Simulation summary

crystal & space group & case & method & remark & result & lab value \\
\hline
HfO2 & P42/nmc & +3% biaxial strain in the (001) plane & GW (G0W0@LDA) & - & theoretical band gap 6.0 eV & unstrained HfO2 (phase not stated): band gap 6.07 eV \\
tetragonal Mo2N & - & -3% biaxial strain in the (001) plane & PET-OMAD-S (machine-learned potential) & - & energy relative to the unstrained cell 40.74 meV/atom; mean in-plane stress, positive in tension -19.66 GPa & - \\
Ni3CoFe3 & No. 44 & - & DFT (LDA) & - & net magnetic moment 1.5 μB per atom & - \\
CoAg2Al3 & P3m1 & -3% uniaxial strain along [1-100] & MACE-MPA-0 (machine-learned potential) & - & volume 15 Å³ per atom & - \\
CuCoTa & No. 63 & - & DFT-PBEsol & - & longest distance from Cu to its first shell of neighbours 2.403 Å & - \\
Cr3Se4 & - & two-dimensional crystal, +2% uniaxial strain along a shortest lattice vector & DFT-PBEsol & - & net magnetic moment 1.4 μB per atom & - \\
NbTa5C3 & No. 8 & -3% biaxial strain in the (100) plane & DFT-r2SCAN & - & longest distance from C to its first shell of neighbours 2.216 Å; strain normal to the (100) plane 2.219 % & - \\
ZnNi2C & No. 225 & - & DFT-r2SCAN & - & theoretical band gap 0.0 eV & - \\
ZrHfS2Se2 & - & two-dimensional crystal, -2% biaxial strain in its plane & optB86b-vdW & - & energy relative to the unstrained cell 9.432 meV/atom; mean in-plane stress, positive in tension -1.942 N/m & - \\
zincite (ZnO) & - & +1.5% biaxial strain in the (11-20) plane & PET-OMAD-S (machine-learned potential) & - & energy relative to the unstrained cell 2.918 meV/atom; mean in-plane stress, positive in tension 2.703 GPa & - \\
PbBiO2 & No. 194 & - & MACE-MPA-0 (machine-learned potential) & - & volume 20 Å³ per atom & - \\
SnHfSe2Te2 & No. 6 & +2.4% biaxial strain in the (100) plane, other dimensions held & rev-vdW-DF2 & doubtful & density of states within about 0.2 eV of the Fermi level 0.351 states/eV per atom & - \\
SnNb3S8 & No. 115 & - & PET-OMat-S (machine-learned potential) & - & volume 20 Å³ per atom & - \\
Si6GeC5 & P31m & +1.5% uniaxial strain along [11-20] & DFT-PBE & - & volume 12 Å³ per atom & - \\
Ni3Pt & Pm-3m & on the lattice of Ni3Fe & DFT-PBEsol & - & density of states within about 0.2 eV of the Fermi level 1.528 states/eV per atom; shear modulus (Hill average) 143.6 GPa; Young's modulus (Hill average) 381.5 GPa; elastic constant C11 484.0 GPa; elastic constant C12 314.7 GPa; elastic constant C44 204.5 GPa & - \\
Pb2ScTaO6 & Pmm2 & - & rVV10 & - & volume 14 Å³ per atom & - \\
Ni2BaPAs & No. 99 & spins alternating (110) planes & TPSS & - & net magnetic moment 0.0 μB per atom & - \\
SnGeO4 & No. 65 & +1.8% shear strain between [001] and [010] & rigid-ion Morse (force field) & - & lowest optical phonon at the zone centre (negative if imaginary) 164.2 cm⁻¹ & - \\
TiSSe & - & sheet, +3% uniaxial strain in its plane, at right angles to a shortest lattice vector, other dimensions held & DFT-PBEsol & - & density of states within about 0.2 eV of the Fermi level 0.226 states/eV per atom; energy relative to the unstrained cell 5.303 meV/atom; uniaxial stress, positive in tension 1.954 N/m & - \\
Ga2In2P3Sb & No. 8 & - & PET-OMat-S (machine-learned potential) & - & formation energy -0.2 eV per atom & - \\
WTe2 & - & sheet, +0.75% biaxial strain in its plane & DFT-PBE & - & electron affinity 3.7 eV & - \\
SnMg2SiO6 & No. 8 & - & DFT-PBEsol & - & elastic Debye temperature 484.0 K & - \\
Zn2NI & No. 156 & - & vdW-DF-cx & - & elastic constant C33 73.98 GPa; elastic constant C44 5.57 GPa; Poisson's ratio (Hill average) 0.330 & - \\
SnGeSi2O8 & Imm2 & - & DFT-r2SCAN & - & hole mass (harmonic mean over directions) 1.359 m_e & - \\